Zn3GeO4 (space group P1) / GGA-PBEsol / median photon energy of the optical transitions 5.851 eV